First-principles data

Ag2Hg2SiSe3S2 (P21); G0W0 with spin-orbit coupling; calculated band gap: 1.36 eV
RbGa4O(OH)3F8 (P1); r2SCAN; shear modulus: 40 GPa; Young's modulus: 101 GPa